First-principles data

| Compound | Symmetry | Method | Result |
|---|---|---|---|
| Ba4 In1 Zn2 | No. 166 | r2SCAN meta-GGA | slope of ln(magnetic moment) vs. ln(volume) 4.08; bulk modulus under hydrostatic loading 16.3 GPa |
| Mn1 O6 Pt1 Sr2 | No. 87 | r²SCAN+U | slope of ln(magnetic moment) vs. ln(volume) 3.27; bulk modulus under hydrostatic loading 132 GPa |
| B1 Fe1 | No. 141 | r2SCAN meta-GGA | slope of ln(magnetic moment) vs. ln(volume) 1.26 |
| Co1 Cr1 | No. 221 | r2SCAN meta-GGA | slope of ln(magnetic moment) vs. ln(volume) 0.30; bulk modulus under hydrostatic loading 232 GPa |